{"formula": "Al3Ru", "sg": "#194", "xc": "SevenNet-l3i5 (machine-learned potential)", "E_f [eV/atom]": -0.55}
{"formula": "Ga2AlP3", "sg": "P3m1", "xc": "PBEsol", "CBM effective mass [m_e]": 0.37}
{"formula": "D019 Ir3W", "case": "-1.6% biaxial strain in the (11-20) plane", "xc": "r²SCAN", "density of states within about 0.2 eV of the Fermi energy [states/eV per atom]": 0.507, "ΔE vs. the undeformed cell [meV atom⁻¹]": 18.51, "average in-plane normal stress (+ tensile, − compressive) [GPa]": -13.00}
{"formula": "NbMoCu2Al4", "sg": "C2", "xc": "r²SCAN+SOC", "cell volume per atom [Å^3/atom]": 14.6}
{"formula": "C16H24B2P2", "sg": "P-1", "case": "at 0.5 GPa", "xc": "HSE06+D3(BJ)", "calculated smallest direct gap [eV]": 4.996, "reciprocal of the direction-averaged inverse hole effective mass [m_e]": 1.949}
{"formula": "Cu2HgSiS4", "sg": "I-42m", "xc": "PBEsol", "CBM effective mass [m_e]": 0.13}
{"formula": "NbBiO4", "sg": "#36", "case": "+1.5% biaxial strain in the (001) plane, other dimensions held", "xc": "MACE-MPA-0 (machine-learned potential)", "ΔE vs. the undeformed cell [meV atom⁻¹]": 4.701, "average in-plane normal stress (+ tensile, − compressive) [GPa]": 3.369}
{"formula": "SnHf2S4Se2", "sg": "#156", "case": "at 2 GPa", "xc": "r²SCAN+rVV10", "CBM effective mass [m_e]": 0.48}
{"formula": "Pt2TiSe3Te3", "sg": "#156", "xc": "optB88-vdW", "density of states within about 0.2 eV of the Fermi energy [states/eV per atom]": 0.332}
{"formula": "orthorhombic MoSrO3", "case": "+1.5% uniaxial strain along [001], other dimensions held", "xc": "HSE12+SOC", "remark": "doubtful", "density of states within about 0.2 eV of the Fermi energy [states/eV per atom]": 0.335}
{"formula": "Zn2AuEuGe", "sg": "#107", "xc": "r²SCAN", "elastic Debye temperature θD [K]": 243.6}
{"formula": "GaS", "sg": "#166", "case": "at 4 GPa", "xc": "rev-vdW-DF2", "remark": "doubtful", "CBM effective mass [m_e]": 0.43}
{"formula": "PF3", "sg": "P63", "case": "at 4 GPa", "xc": "PET-OMAD-S+D3(BJ) (machine-learned potential)", "cell volume per atom [Å^3/atom]": 13.1}
{"formula": "H3GaNF3", "sg": "#39", "xc": "GLLB-SC", "remark": "doubtful", "reciprocal of the direction-averaged inverse hole effective mass [m_e]": 6.067}
{"formula": "Al4In3P4As3", "sg": "#160", "xc": "MACE-MPA-0 (machine-learned potential)", "E_f [eV/atom]": -0.38}
{"formula": "GaO", "sg": "#92", "xc": "r²SCAN", "incompressibility [GPa]": 103}